Computed values

When an Au interstitial defect (Au_i) in orthorhombic SBT (Cmc21, orthorhombic) is calculated with hybrid DFT (HSE06) (remark: this charge state isn't settled), the distance from the Au atom to its nearest neighbour, O (charge +5) is 1.97 Å, the distance from the Au atom to its nearest neighbour, O (charge +3) is 1.96 Å, the distance from the Au atom to its nearest neighbour, O (charge +1) is 1.99 Å and the distance from the Au atom to its nearest neighbour, O (charge -1) is 2.60 Å.